Computed values

In at the Σ3 (112)[11̄0] symmetric tilt grain boundary of bcc Mo, substituting for Mo 1.4 Å from the boundary plane, one solute atom per 0.73 nm² by DFT-r2SCAN (remark: this method missed its lab check) => segregation energy ΔE_seg from a bulk Mo substitutional site (negative if bound) -0.22 eV